| Compound | Space group | Case | Theory | Remark | Specific surface energy [J/m²] | measured |
|---|---|---|---|---|---|---|
| LiAl₃ | I4/mmm, #139 | (100) face, d_slab = 6.1 Å | PW91 | doubtful: it includes the strain energy of another functional's geometry | 0.86 | - |
| NaMo₃Se₃ | P6₃/m, #176 | (0001) face, d_slab = 6.8 Å | PET-OMAD-S (machine-learned potential) | - | 1.06 | - |
| Mn2CuSn | Ama2 | (100) surface, 6.4 Å film | DFT (LDA) | doubtful: it includes the strain energy of another functional's geometry | 1.50 | - |
| bcc K | - | (001) face, d_slab = 15.6 Å | DFT (LDA) | doubtful: it includes the strain energy of another functional's geometry | 0.14 | K (Im-3m): mean surface energy 0.12 J/m² |
| SrBiO₂I | Cmcm, #63 | (100) face, d_slab = 8.8 Å | DFT-PBE | doubtful: it includes the strain energy of another functional's geometry | 0.95 | - |
| TiSiGe | F222, #22 | (110) face, d_slab = 4.3 Å | DFT-r2SCAN | doubtful: it includes the strain energy of another functional's geometry | 1.69 | - |
| TiTaAlC | P3̄m1, #164 | (112̄0) face, d_slab = 4.6 Å | SevenNet-l3i5 (machine-learned potential) | - | 2.35 | - |
| HfTiC₂ | P4/mmm, #123 | (110) face, d_slab = 8.9 Å | DFT-PBE | doubtful: it includes the strain energy of another functional's geometry | 1.57 | - |
| Ta₂AsP | Imm2, #44 | (010) face, d_slab = 8.5 Å | PET-MAD-S 1.6 (machine-learned potential) | - | 2.75 | - |
| Lu2Si2O7 | C2/m | (110) surface, 5.3 Å film | revPBE | doubtful: it includes the strain energy of another functional's geometry | 1.00 | - |
| rock-salt InN | - | (001) face, d_slab = 11.6 Å | DFT (LDA) | doubtful: it includes the strain energy of another functional's geometry | 1.08 | - |
| MgCd₂PAs | P3m1, #156 | (112̄0) face, d_slab = 8.4 Å | DFT-PBEsol | - | 0.68 | - |